Cu$_{3}$PSe$_{2}$S$_{2}$ in Pmn2$_{1}$ | r2SCAN+rVV10 | magnetic moment per atom: 0.0 Bohr magnetons per atom